Calculated properties

formula	case	theory	remark	isotropic S-33 hyperfine coupling of the atom with the most spin (charge state +1) [MHz]
an O vacancy with added S near the interface of amorphous Al2O3 on amorphous InGaZnO4	5.1 Å into the amorphous Al2O3 from interface 1	HSE06	one site in one model; this method missed its lab check	105.4